DFT results

According to r2SCAN meta-GGA, Cu3Cr4Te8 [Imm2, No. 44] has a ⟨ε_2^inter⟩ (λ = 800–2500 nm) of 10.4, a spectrally averaged (700–1350 nm) volume-normalised absorption of a small nanosphere in water of 5.5 μm² per μm³ and a spectrally averaged (400–700 nm) volume-normalised absorption of a small nanosphere in water of 13.6 μm² per μm³.
At the r2SCAN meta-GGA level, YPtGe [Pnma, No. 62] shows a ⟨ε_2^inter⟩ (λ = 800–2500 nm) of 20.1, a spectrally averaged (700–1350 nm) volume-normalised absorption of a small nanosphere in water of 7.9 μm² per μm³ and a spectrally averaged (400–700 nm) volume-normalised absorption of a small nanosphere in water of 15.9 μm² per μm³.
At the r2SCAN meta-GGA level, MnGaGe [P4/nmm, No. 129] shows a ⟨ε_2^inter⟩ (λ = 800–2500 nm) of 29.2, a spectrally averaged (700–1350 nm) volume-normalised absorption of a small nanosphere in water of 4.6 μm² per μm³ and a spectrally averaged (400–700 nm) volume-normalised absorption of a small nanosphere in water of 12.0 μm² per μm³.
According to r2SCAN meta-GGA, VMnB3 [Cmcm] has a ⟨ε_2^inter⟩ (λ = 800–2500 nm) of 35.8, a spectrally averaged (700–1350 nm) volume-normalised absorption of a small nanosphere in water of 4.6 μm² per μm³ and a spectrally averaged (400–700 nm) volume-normalised absorption of a small nanosphere in water of 13.7 μm² per μm³.
According to r2SCAN meta-GGA, praseodymium monosilicide [Pnma, No. 62] has a ⟨ε_2^inter⟩ (λ = 800–2500 nm) of 18.0, a spectrally averaged (700–1350 nm) volume-normalised absorption of a small nanosphere in water of 5.6 μm² per μm³ and a spectrally averaged (400–700 nm) volume-normalised absorption of a small nanosphere in water of 12.8 μm² per μm³.
According to r2SCAN meta-GGA, VCu [P21/m] has a ⟨ε_2^inter⟩ (λ = 800–2500 nm) of 39.4, a spectrally averaged (700–1350 nm) volume-normalised absorption of a small nanosphere in water of 4.03 μm² per μm³ and a spectrally averaged (400–700 nm) volume-normalised absorption of a small nanosphere in water of 12.5 μm² per μm³.
According to r2SCAN meta-GGA, Rh2HfSi [Fm-3m, No. 225] has a ⟨ε_2^inter⟩ (λ = 800–2500 nm) of 14.6, a spectrally averaged (700–1350 nm) volume-normalised absorption of a small nanosphere in water of 8.0 μm² per μm³ and a spectrally averaged (400–700 nm) volume-normalised absorption of a small nanosphere in water of 7.1 μm² per μm³.
At the r2SCAN meta-GGA level, Pt3Bi4Te2 [P31m] shows a ⟨ε_2^inter⟩ (λ = 800–2500 nm) of 44.8, a spectrally averaged (700–1350 nm) volume-normalised absorption of a small nanosphere in water of 4.7 μm² per μm³ and a spectrally averaged (400–700 nm) volume-normalised absorption of a small nanosphere in water of 14.5 μm² per μm³.